Simulation summary

m-HfO2(-111) with surface hydroxyls present as bridging OH (2.3 nm⁻²) and terminal OH (2.3 nm⁻²), reaction Mo(CO)6 → Mo(CO)5* + CO, lateral cell area: 1.31 nm²; ωB97M-V//r2SCAN+rVV10 (remark: not checked against measurements); energy of the adsorbed products relative to the separated reactants -0.77 eV; E(separated products) − E(separated reactants) -0.18 eV; byproduct desorption energy, E_des 0.59 eV
a-SiO2 slab with 4.1 surface OH per nm², reaction O-[C3H9Si]* + ZrCp(NMe2)3 → O-Zr(C5H5)(NMe2)2* + [C3H9Si]NMe2 (ZrCp(NMe2)3 = (cyclopentadienyl)tris(dimethylamido)zirconium) at a full inhibitor layer of (dimethylamino)trimethylsilane (bound by SiMe3(NMe2) + H* → SiC3H9* + C2H7N; 2.8 per nm²), less one molecule per cell,, lateral cell area: 1.45 nm²; ωB97M-V//r2SCAN+rVV10 (remark: not checked against measurements; one patch of a glass that a learned potential made; the slab has a lower form); E(separated products) − E(separated reactants) -0.01 eV
pristine (100) surface of TiN, MoOCl4 adsorbed on a full inhibitor layer of 3-hexyne (bound by hexyne → C6H9* + ½ H2; 2.8 per nm²), less one molecule per cell,, lateral cell area 1.78 nm², under 10 Pa of gas; transition-state theory on optB88-vdW//r2SCAN+rVV10 (remark: not checked against measurements; its electronic state is in doubt; with estimated vibrations); log10 of the equilibrium fractional coverage by the intact molecule at 400 °C, ignoring reactions 0.0
bare W(110) surface, reaction C4H11O3Si* + H2O → Si(nBu)(OH)3 + OH* at a full inhibitor layer of butyltrihydroxysilane (bound by Si(nBu)(OH)3 → SiC4H11O3* + ½ H2; 5.4 per nm²), lateral cell area: 1.48 nm²; RPBE//r2SCAN+rVV10 (remark: r2SCAN+rVV10 missed its lab check on layers' densities and losses; other bonds change too); E(separated products) − E(separated reactants) -0.72 eV
bare Cu(111), reaction RuCpEt(CO)2 → Ru(C5H5)(CO)2* + Et* (RuCpEt(CO)2 = dicarbonyl(cyclopentadienyl)(ethyl)ruthenium), 0.88 nm² cell, gas at 10 Pa; transition-state theory on r2SCAN+rVV10 (remark: this method missed its lab check on sticking probabilities; a lower path may exist; the saddle may be that of another motion); log10 of the first-order pre-exponential factor for reaction of the adsorbed species in s⁻¹ at 250 °C 12.9; log k (base 10, k in s⁻¹) for the surface reaction from the adsorbed state at 250 °C 4.2; decadic logarithm of the reverse reaction rate constant, k in s⁻¹, at 250 °C -4.4; lg(rf / s⁻¹) per site, reverse reaction excluded, T = 250 °C -1.3